Crystal & Space group & System & Theory & Remark & Result \\
\hline
In$_3$Al$_4$P$_4$As$_3$ & R3m & - & DFT (PBEsol) & - & theoretical minimum direct band gap 0.688 eV \\
Co$_2$PtPd & P4/mmm & uniaxial strain ε = -0.5% along [001] & r2SCAN meta-GGA & - & magnetization M 1.21 μ_B/atom \\
Na2YAsO4 & P2/m & - & DFT (PBEsol) & - & E$_{onset}$ (α = 10 μm⁻¹) 3.450 eV; reflectance R at λ = 589 nm 19.19 %; n at 589 nm 2.557; absorption index k at 589 nm 0.068; n at 193 nm 2.102; absorption index k at 193 nm 1.751 \\
CrMoFe$_2$As$_4$ & Pm & - & DFT-LDA & - & DOS near E$_F$ (about ±0.2 eV) 0.758 states/eV per atom; spin polarisation in the vicinity of the Fermi level -39.55 %; maximum local spin moment 2.205 Bohr magnetons \\
Al$_4$CN$_2$Se & I$\bar{4}$2m & - & mBEEF & - & effective mass of electrons 0.25 mₑ \\
SrMnIn$_3$ & Pm$\bar{3}$m & ε = +2% along [001], all other strain components zero & HSE06 hybrid DFT & - & maximum local spin moment 3.747 Bohr magnetons \\
LaCeCu$_2$Ge$_2$ & P$\bar{6}$m2 & fixed LaCeCu$_2$Si$_2$ cell & r2SCAN meta-GGA & - & DOS near E$_F$ (about ±0.4 eV) 0.674 states/eV per atom; spin polarisation in the vicinity of the Fermi level 38.96 %; maximum local spin moment 0.934 Bohr magnetons \\
Ta3Mn8Cd & P3m1 & - & MACE-MPA-0 (machine-learned potential) & without LO-TO splitting & highest Γ-point phonon frequency 262 cm-1 \\
ZrGe (zirconium monogermanide) & P6$_3$/mmc & - & TM & - & average volume per atom 21.0 A^3/atom \\
HfTiGe$_2$O$_8$ & C2/m & fixed HfSnGe$_2$O$_8$ cell & MACE-MPA-0 (machine-learned potential) & - & B$_0$ 163 GPa \\
TlUF$_6$ & R$\bar{3}$ & - & r2SCAN meta-GGA & doubtful & isotropic shear modulus μ (Hill approximation) 8.92 GPa; isotropic Young's modulus in the Voigt–Reuss–Hill (VRH) scheme 23.15 GPa; C$_{11}$ 42.65 GPa; C$_{12}$ 15.32 GPa; C$_{13}$ 6.32 GPa; C$_{33}$ 33.76 GPa \\
C34H24O2 & C2/c & - & r2SCAN+D3(BJ) & - & theoretical band gap E$_g$ 1.21 eV \\
CrZn & P4/nmm & AFM ↑↓↑↓ & HSE06 hybrid DFT & - & maximum local spin moment 1.344 Bohr magnetons \\
InGa$_4$N$_2$As$_3$ & Imm2 & - & PET-OMat-S (machine-learned potential) & - & θ$_D$ from the mean sound velocity 340.5 K \\
Nb$_5$MoSn$_2$ & P$\bar{4}$m2 & under biaxial strain of -2% in the (001) plane & DFT (PBEsol) & - & DOS near E$_F$ (about ±0.2 eV) 0.921 states/eV per atom; ΔE vs. the undeformed cell 16.98 meV/atom; average in-plane stress (σ$_{xx}$ + σ$_{yy}$)/2 (tensile > 0) -7.821 GPa \\
Ag2Cr3TaS8 & R-3m & spins parallel & MVS & - & maximum local spin moment 3.106 Bohr magnetons \\